DFT results

LiPrO2 (P21/c, monoclinic)
functional: DFT-r2SCAN
rms vibrational amplitude of O in the a direction at 298 K: 0.079 Å
rms vibrational amplitude of O in the b direction at 298 K: 0.078 Å
√⟨u_c²⟩ of O at 298 K: 0.084 Å

MgTe (P42/mnm), at 300 K
functional: r²SCAN+rVV10
lattice component of thermal conductivity (κ_l): 4.4 W m-1 K-1
lattice thermal conductivity without isotope scattering: 4.5 W m-1 K-1
lattice thermal conductivity at a crystallite size of 100 nm: 3.0 W m-1 K-1
lattice component of thermal diffusivity: 3.9 mm²/s
volumetric heat capacity at constant volume: 1.12 MJ/(m³ K)
C_v-weighted anharmonic phonon linewidth as % of frequency: 1.5

CdI2-type TiCl2
functional: r²SCAN+U+rVV10
one-dimensional rms displacement of Ti atoms at 298 K: 0.115 Å
one-dimensional rms displacement of Cl atoms at 298 K: 0.117 Å

Ba2OS (Pmn21, orthorhombic), at 300 K
functional: r²SCAN+rVV10
lattice thermal conductivity along the a axis within a single 100 nm grain: 2.1 W m-1 K-1
intragranular κ_lat along the b axis (grain size 100 nm): 1.4 W m-1 K-1
κ_L ∥ c (within one 100 nm grain): 1.5 W m-1 K-1

Y3IrO7 (Cmcm, orthorhombic)
functional: DFT-HSE06
high-frequency dielectric constant ε_∞: 5.03
optical index n: 2.24
Δn: 0.041
below-bandgap Fresnel reflectance: 0.147
optical polarizability: 19.5 Å³ per formula unit

DyCoO3 (Pnma, orthorhombic), at 300 K
functional: r²SCAN+U
phononic part of the thermal conductivity for heat flow along the crystallographic a axis: 10 W m-1 K-1
κ_ph ∥ b: 10 W m-1 K-1
κ_ph ∥ c: 10 W m-1 K-1

ZnGa2Te3S (P1, triclinic)
functional: r²SCAN+rVV10 and r²SCAN
largest thickness-shear coupling k²: 0.4 %
maximum e_31,f: 0.10 C m⁻²
highest piezoelectric harvester figure of merit: 0.09 GPa

zircon-type ScVO4, at 300 K
functional: DFT-r2SCAN
cubic anharmonic force as a percentage of the harmonic force at classical thermal displacements: 14
four-phonon scattering as a percentage of all scattering of heat-carrying phonons: 14
coherence contribution to lattice thermal conductivity in percent: 19

Sr3YRhO6 (R-3c, rhombohedral)
functional: DFT-r2SCAN
heat capacity per unit mass at 300 K: 0.422 J/g·K

ZnPdO3 (R-3, rhombohedral)
functional: DFT-r2SCAN
√⟨u_c²⟩ of Zn at 298 K: 0.090 Å
Zn RMS displacement ⊥ c at 298 K: 0.077 Å
√⟨u_c²⟩ of Pd at 298 K: 0.063 Å
Pd RMS displacement ⊥ c at 298 K: 0.056 Å
√⟨u_c²⟩ of O at 298 K: 0.082 Å
O RMS displacement ⊥ c at 298 K: 0.075 Å

GdPdP (P63/mmc, hexagonal)
functional: DFT-r2SCAN
vibrational free energy F_vib at T = 50 K: 28 meV atom⁻¹
vibrational free energy F_vib at T = 100 K: 24 meV atom⁻¹
vibrational free energy F_vib at T = 200 K: 2 meV atom⁻¹
vibrational free energy F_vib at T = 298 K: -31 meV atom⁻¹
vibrational free energy F_vib at T = 600 K: -175 meV atom⁻¹
vibrational free energy F_vib at T = 1000 K: -426 meV atom⁻¹

Sc2Ti2O7 (C2/m, monoclinic), n-type carriers
functional: HSE06 + SOC
Seebeck coefficient S at T = 300 K and doping concentration 1e+18 cm⁻³: -721 μV K⁻¹
Seebeck coefficient S at T = 300 K and doping concentration 1e+19 cm⁻³: -523 μV K⁻¹
Seebeck coefficient S at T = 300 K and doping concentration 1e+20 cm⁻³: -328 μV K⁻¹
Seebeck coefficient S at T = 300 K and doping concentration 1e+21 cm⁻³: -153 μV K⁻¹